Crystal, Case, Method, Remark, IR intensity per cell with the field normal to the surface [km/mol]
amorphous SiO2 with a surface OH density of 4.1 nm⁻², "band of the rock of CH3 bonded to Si (the highest in wavenumber of 3 such; 2 modes per cell) at the reacting site before the step O-H* + O-SiMe2(NMe2)* → (O)2SiMe2* + HNMe2 (earlier: SiMe2(NMe2)2 binds at O-H and loses NMe2 as HNMe2), 1.5 nm² cell", GGA-PBEsol, "not checked against measurements; one small patch, and a learned potential made the glass", 46
otherwise H-covered Si(110), "band of the umbrella of GeH3 bonded to Si (one mode per cell) at the reacting site before the step GeH3* → GeH* + H2(g) (at two bonded surface atoms (Si-GeH3 and Si-H)), 1.3 nm² cell", r²SCAN+rVV10, "not checked against measurements; this method's intensities are noisy on Si and Ge, and weak ones by twofold or more", 80
"hydroxylated α-Al2O3(0001), with 15.3 bridging OH per nm²", "band of the antisymmetric Mo-F stretch of F bonded to Mo (4 modes per cell) at the reacting site before the step O-MoF5* + H2O → O-MoF4(OH)* + HF (earlier: MoF6 binds at O-H and loses F as HF), 1.4 nm² cell", GGA-PBEsol, "not checked against measurements; less sure, as it couples to atoms that were held", 30
(0001) face of beta-Si3N4 carrying 6.0 NH2 sites and 6.0 NH sites per nm², "band of the bend of NH bonded to two Si (mixed with the Si-N stretch of NH2 bonded to Hf and Si; the 3rd highest in wavenumber of 4 such; one mode per cell) at the reacting site before the step N-HfCl3* + NH3 → N-HfCl2(NH2)* + HCl (earlier: HfCl4 binds at N-H and loses Cl as HCl), 1.5 nm² cell", rev-vdW-DF2, "not checked against measurements; less sure, as it couples to atoms that were held", 0.0